Simulation summary

crystal, symmetry, system, functional, remark, result
non-crystalline In-Ga oxide of metal composition In:Ga = 2:1, -, "In atom (bonded to 5 O at 2.04 to 2.24 Å), defect-free, melt-quenched sample 1", HSE06 on r2SCAN geometries, "such values missed their lab check, which had only other elements; a learned potential made the glass", ¹¹⁵In quadrupole coupling C_Q (eQV_zz/h) 229 MHz
an isolated pair of neutral Ca and Pt atoms, -, "lowest electronic state found, spin-unrestricted", scalar-relativistic r2SCAN, -, number of excess majority-spin electrons at a distance of 0.3 Å 2; number of excess majority-spin electrons at a distance of 0.35 Å 2; number of excess majority-spin electrons at a distance of 0.4 Å 2; number of excess majority-spin electrons at a distance of 0.45 Å 2; number of excess majority-spin electrons at a distance of 0.5 Å 2; number of excess majority-spin electrons at a distance of 0.6 Å 2
reaction Ru(PhEt)(chd)* → Ru(cyclo[C(CHCH3)CHCHCHCHCH])(chd)* + H* on Ru(0001) precovered with 5.0 H per nm², -, "1.59 nm² cell, PhEt: ethylbenzene, chd: 1,3-cyclohexadiene", harmonic transition-state theory on r2SCAN+rVV10//rev-vdW-DF2, "the same calculation in rev-vdW-DF2 missed its lab check on clean surfaces' barriers; the search may have missed a lower arrangement of the layer; any barrier to entering the layer is left out; may be too fast, as any rise to the separated fragments isn't counted", "log10 of the reactive uptake coefficient at 300 °C, excluding site blocking by the layer 0.0"
"aqueous conversion of [CeF(H2O)7]²⁺ (distorted dodecahedral, doublet) to [CeF(H2O)6]²⁺ (pentagonal bipyramidal, doublet)", -, atom balance closed with H2O(liq), PBE0-D3(BJ)/SMD//B3LYP-D4 with no outer waters, not checked against measurements, standard Gibbs energy difference (products − reactants) at 25 °C 2.1 kJ/mol
[Mo(H2O)6]³⁺(aq) + Cl⁻(aq) ⇌ [MoCl(H2O)5]²⁺(aq) + H2O, -, -, ωB97M-V/C-PCM//B3LYP-D4 with no outer waters, the same calculation in ωB97M-V/SMD missed its lab check, common logarithm of the equilibrium binding constant at 25 °C 12.7
a-InGaZnO4 at a low density of 5.24 g/cm³, -, "Ga atom (with a share of the trapped electrons; neighbours O at 1.87, 1.91 and 1.98 Å; nearest metal In at 2.70 Å; 1.52 Å from the defect) at an O vacancy (charge 0; the missing O was bonded to 1 In, 1 Ga and 1 Zn; nearest metals Ga at 1.5 Å, In at 1.9 Å, Zn at 3.0 Å, Zn at 3.4 Å and Zn at 3.7 Å)", LAK ΔSCF on r2SCAN geometries, not checked against measurements; a learned potential made the glass, gallium 2p core-level binding energy minus its mean value in the film without defects -0.13 eV
m-ZrO2, -, "Cl on the O site paired with F on the O site (Cl_O–F_O), most favourable atomic arrangement for each defect charge", DD-r2SCAN, its two charges lie on unlike sites or axes; not checked against measurements, trap level Et − Ev (2+/+) 5.13 eV; pressure coefficient of ε(+2/+1) − EV 14 meV/GPa; pressure coefficient of EC − ε(+2/+1) -12 meV/GPa
gallium nitride (GaN), -, "vacancy-mediated P diffusion on the N sublattice, path: the lowest for long-range travel, charge +1", HSE06 hybrid DFT, a rival form or path lies close; not checked against measurements, "minimum eigenvalue of ΔPij = Pij(saddle) − ⟨Pij(ground state)⟩, averaged over orientations, P being the elastic dipole tensor (positive for expansion) -3.4 eV; intermediate principal component of the activation elastic dipole, saddle point minus orientation-averaged ground state (positive if it expands the crystal) 0.1 eV; maximum eigenvalue of the elastic dipole difference P_saddle − ⟨Pgs⟩, with ⟨ ⟩ the average over orientations (positive = expansive) 13.7 eV"
"Si(100)-p(2×2) (clean, buckled dimers)", -, "surface Si atom (bonded to 3 Si, and to Br of the adsorbate; 0.3 Å below the adsorbate-free surface's top heavy atom) beside reacted SiBr4 (split into Br3Si (on Si) and Br (on Si)), 0.85 nm⁻² coverage", PBEsol ΔSCF on r2SCAN+rVV10 geometries, "its lab check passed, but had no case like this; other products may be lower", Si 2p3/2 core-electron binding energy (CEBE) from the adsorbate-free substrate's vacuum level on a scale anchored to one measured line 105.06 eV; Si 2p3/2 binding energy shift relative to the substrate peak 0.71 eV
amorphous indium gallium zinc oxide with an atomic ratio of In:Ga:Zn = 4:2:3, -, "O atom (neighbours Ga at 1.93 Å (which has 5 O), Zn at 2.01 Å (4 O), In at 2.17 Å (6 O), In at 2.28 Å (5 O); 2.52 Å from the defect) at an O vacancy holding two H (charge 0; as two H on metals; the missing O was bonded to 3 In and 1 Zn; nearest metals Zn at 2.1 Å, In at 2.2 Å, In at 2.3 Å, In at 2.5 Å and Zn at 3.1 Å)", LAK ΔSCF on r2SCAN geometries, not checked against measurements; a learned potential made the glass, oxygen 1s core-level binding energy minus its mean value in the film without defects -0.23 eV
rutile SnO2, P42/mnm, "Zn on Sn's site, in its lowest form at each charge", HSE06 hybrid DFT, not checked against measurements, "charge-state -2 relaxation volume, Fermi level pinned to the valence band edge 2.9 Å³; relaxation volume ΔV_rel of the -2 charge state, Fermi energy at the conduction band edge -14.7 Å³; rate of change of the formation energy with equibiaxial tensile strain in (001), charge -2, Fermi level at the top of the valence band -63 meV/%; ∂E_form/∂ε for [100] uniaxial loading with free lateral relaxation, tensile strain positive, charge -2, Fermi energy at the VBM -13 meV/%"
sphalerite-type AlN with Sc occupying 33.3% of the cation sublattice, -, "zero stress, one Al32Sc16N48 special quasirandom structure (SQS)", HSE06 on r2SCAN+rVV10 geometries, not checked against measurements, "VBM relative to wurtzite, aligned at the anions -0.15 eV; CBO with respect to the wurtzite phase (anion-aligned, positive if higher than in wurtzite) -0.64 eV"